Calculated properties

Calculations on Mn3FeNi2 (P4/mmm) (+1.5% (110) biaxial strain) with r²SCAN yield a lattice constant a of 2.916 Å, a lattice constant c of 8.876 Å, a density of 7.437 g/cm³, a mean distance to the nearest neighbour of 2.517 Å, a shortest distance from Ni to its first shell of neighbours of 2.501 Å and a longest distance from Ni to its first shell of neighbours of 3.006 Å.
With HSE, we obtain for LiPtIn2 (Fm-3m) a computed band gap of 0.00 eV.
With RPA@r2SCAN, we obtain for PdCuZn2 (P4/mmm) a formation energy of -0.37 eV per atom.
Calculations on ordered HfTeSe2.5S1.5 (P1) with rVV10 yield a bulk modulus of 34 GPa.
Calculations on Mo3Mn (Cmmm) with PET-OMat-S (machine-learned potential) yield a bulk modulus of 199 GPa.
Calculations on Y2RuPdZn (Imm2) (at the lattice parameters of Y2RuNiZn) with r²SCAN (remark: without LO-TO splitting) yield a highest zone-center phonon frequency of 253 cm⁻¹.
With r²SCAN, we obtain for Cs3SO4F (P-43m) a lowest optical phonon at the zone centre (negative if imaginary) of -38.53 cm⁻¹.
With GGA-PBEsol, we obtain for Sc3Bi2 (R-3m) (remark: without LO-TO splitting) a highest zone-center phonon frequency of 256 cm⁻¹.